Simulation summary

Compound, Space group, System, Functional, Remark, Result
LuTaO4 (lutetium tantalate), No. 13, "(001) surface, 5.2-Å-thick slab", GGA-PBE, -, electron affinity χ 3.53 eV
KAuF4 (potassium tetrafluoroaurate), No. 140, "neutral K vacancy, 24-atom supercell, referenced to the pure elements", PBE+D3(BJ), doubtful: it includes the strain energy of another functional's geometry, formation enthalpy 6.66 eV